{"formula": "Pt₇Ag₅", "sg": "C2/m", "case": "(001) facet, t_film = 6.9 Å", "xc": "LDA", "remark": "doubtful: it includes the strain energy of another functional's geometry", "γ_surf [J/m2]": 1.95}
{"formula": "FePt2Ni6", "sg": "C2/m", "case": "(001) surface, 7.2 Å film", "xc": "EAM (force field)", "γ_surf [J/m2]": 3.17}
{"formula": "Pt5Au", "sg": "P4/mmm", "case": "(110) surface, 9.9 Å film", "xc": "EAM (force field)", "γ_surf [J/m2]": 1.39}
{"formula": "HfCoSi", "sg": "P4/nmm", "case": "(100) facet, t_film = 11.1 Å", "xc": "r²SCAN+rVV10", "γ_surf [J/m2]": 2.90}